{"formula": "V2MnO3", "sg": "C2/m", "xc": "HSE", "calculated band gap [eV]": 2.76}
{"formula": "CuTe", "sg": "C2/m", "case": "without spin polarization", "xc": "r²SCAN", "density [g/cm³]": 6.52, "cohesive energy [eV/atom]": 3.16, "states at Fermi level [per eV per atom]": 0.409, "observed": "CuTe (Pmmn): cohesive energy = 578 kJ/mol (heats of formation); CuTe (orthorhombic, Pmmn): density = 7.09 g/cm³ (298 K)"}